crystal & space group & case & functional & remark & principal ²⁰⁷Pb hyperfine value, smallest in magnitude [MHz] & lead-207 (²⁰⁷Pb) principal hyperfine value, middle in size [MHz] & principal ²⁰⁷Pb hyperfine coupling constant of largest magnitude [MHz] \\
\hline
wurtzite GaN & P63mc & Pb on Ga's site, charge 0, spin 1/2, about C3v symmetry, nucleus: Pb with 4 N at 2.23 to 2.25 Å, part of the defect, 2.25 Å from the atom with the most spin & DFT-HSE06 & the isotropic part lacks core polarization & 25152 & 25161 & 25161 \\